{"formula": "dissociation of adsorbed AlBr2Cl into AlBrCl* and Br* on Al-terminated ZrAl3(110) (D0₂₃ structure)", "xc": "r2SCAN+rVV10//rev-vdW-DF2", "remark": "this method puts whole depositions too far uphill", "reaction energy with each species adsorbed separately [eV]": -0.08}